Task: estimate the PBEsol (partly with r²SCAN force constants) + T-matrix and Boltzmann transport result for Mg(C) in diamond (carbon) (charge state +1, 3 unpaired electrons, free-carrier scattering neglected, defect concentration 1 × 10²⁰ cm⁻³) (remark: the same calculation in r2SCAN missed its lab check on dopants that give free carriers; leaves out scattering by the defect's spin or reorientation; from a small supercell, whose images affect the defect strongly).
Answer: lattice contribution to the thermal conductivity at 200 K 1050 W/m·K, lattice contribution to the thermal conductivity at 400 K 523 W/m·K and lattice contribution to the thermal conductivity at 600 K 433 W/m·K

Task: estimate the DFT-HSE06 result for C(O) in wurtzite zinc oxide (space group P6_3mc, hexagonal) (charge 0, spin 1, about C1 symmetry, nucleus: Zn with 3 O at 1.96 to 2.00 Å and 1 C at 2.01 Å, 2.01 Å from the atom with the most spin) (remark: the isotropic part lacks core polarization).
Answer: a_iso(⁶⁷Zn) 19.1 MHz and ⁶⁷Zn dipolar hyperfine coupling T (A∥ = a_iso + 2T) 4.74 MHz

Q: What does PBEsol (partly with r²SCAN force constants) + T-matrix and Boltzmann transport give for N on C's site in 3C-SiC (space group F-43m) (charge +1, no free-carrier scattering, 1e20 defects/cm³) (remark: the same calculation in r2SCAN missed its lab check on dopants that give free carriers; the defect's scattering is probably a little low; the change in the bonds probably reaches beyond the atoms calculated)?
A: The average rate of phonon scattering by defects at 2 THz from bond-stiffness changes alone is 0.0015 ns⁻¹, the average rate of phonon scattering by defects at 3 THz from bond-stiffness changes alone is 0.0097 ns⁻¹, the average rate of phonon scattering by defects at 4 THz from bond-stiffness changes alone is 0.041 ns⁻¹, the average rate of phonon scattering by defects at 6 THz from bond-stiffness changes alone is 0.36 ns⁻¹, the average rate of phonon scattering by defects at 8 THz from bond-stiffness changes alone is 1.9 ns⁻¹ and the average rate of phonon scattering by defects at 12 THz from bond-stiffness changes alone is 7.3 ns⁻¹.

Q: What does LAK give for Al3Zr2 (space group Fdd2, orthorhombic) (structure optimized with r2SCAN, axes chosen so that b > a > c)?
A: The ballistic conductance per unit area across the (111) plane is 0.430 ×10¹⁵ S/m².

Task: estimate the ωB97M-V/SMD//B3LYP-D4 result for the aqueous cleavage of the Si-N bond of Si(NH2)3-N(CH3)2 (a cluster model of SiCN) by water (helped by H3PO4) (3 further explicit waters, etchant at 1 mol/L, associative path) (remark: this method missed its lab check; the change with temperature is unreliable; probably overstates the barrier, as another protonated group would leave first; ωB97M-V's Si-N barriers are far below those from measured etch rates).
Answer: ΔG‡ at 80 °C (maximum rise in G from the reactants or any prior on- or off-path minimum) 78.6 kJ/mol, decadic logarithm of the Eyring–Polanyi rate per bond in s⁻¹ at 80 °C with etchant at 1 mol dm⁻³ 1.2, ΔG‡ at 160 °C (maximum rise in G from the reactants or any prior on- or off-path minimum) 77.4 kJ/mol and decadic logarithm of the Eyring–Polanyi rate per bond in s⁻¹ at 160 °C with etchant at 1 mol dm⁻³ 3.6

Task: estimate the CCSD(T)//ωB97X-D3(BJ) result for dissociative electron attachment to gas-phase SiH3(NCO) producing SiH3⁻ and NCO (remark: not checked against measurements).
Answer: 0 K thermochemical threshold energy 3.59 eV

Q: What does HSE06 on r²SCAN+rVV10 geometries give for polar orthorhombic (Pca21) Hf0.5Zr0.5O2 with Al on 6.25% of the cation sites, Sc on 6.25% of the cation sites and compensating vacancies on 3.12% of the O sites (stress-free, one quasi-random Hf14Zr14Al2Sc2O62 cell, uniform polarization reversal through the tetragonal structure) (remark: not checked against measurements; a more distorted form of the stress-free polar phase is lower; probably an upper bound)?
A: The ferroelectric switching barrier is 46.1 meV per formula unit.

Q: What does rev-vdW-DF2 give for CH3CHCH2* → CH3CHCH* + H* on Ru(10-15) (remark: not checked against measurements)?
A: The reaction energy with each species adsorbed separately is -0.02 eV.

Task: estimate the rev-vdW-DF2 with HSE06 band edges result for S(Te) in 2H-molybdenum ditelluride (Δμi = 0 for all elements, relative to the elemental phases) (remark: not checked against measurements).
Answer: midgap formation energy -0.84 eV and q minimizing the formation energy E_f(q) at EF = Eg/2 above the VBM 0.00 e

Task: estimate the r²SCAN+rVV10 result for a Pca2_1 ZrO2 (101) slab in vacuum (8 cation layers) (polar axis along c, under +1.5% biaxial strain, clean surfaces) (remark: not checked against measurements; includes the effect of the field from its faces' net charge; it may have no barrier to the lower form; only metastable).
Answer: (E_slab − N·E_bulk)/(2A), with E_bulk at the same strain as the slab 2.078 J/m^2, excess energy over the strain-free bulk monoclinic polymorph (P21/c) 670.9 meV per cation and energy relative to the most stable structure found for this film 76 meV per cation

Task: estimate the rev-vdW-DF2 result for the breakup of surface-bound CH2C into adsorbed CH2 and a C adatom on the ruthenium/silicon-terminated (110) face of RuSi with the CsCl crystal structure.
Answer: C–C distance at the transition state (breaking bond) 2.05 Å, ν_imag of the transition state (magnitude, slab frozen) 320 cm⁻¹, net Bader charge of the adsorbate at the transition state -1.73 e and ΔE_ZPE‡ for the forward reaction -0.08 eV

Task: estimate the a mean-field microkinetic model on rev-vdW-DF2 (worse than guessing on published processes) result for thermal ALD of Ir on Ir(111) using CpIr(1,3-butadiene) and O2 (doses: 10 Pa for 2 s then 100 Pa for 10 s, with 5 s purges) (remark: this model missed its lab check; the model has no sink for the precursor's carbon, so any that stays limits growth; no growth of Ir, with solid C favoured; that may be false, as this functional puts deposition too far uphill).
Answer: net Ir deposition per ALD cycle at 100 °C 0.00 atoms/nm² and net Ir deposition per ALD cycle at 200 °C 0.00 atoms/nm²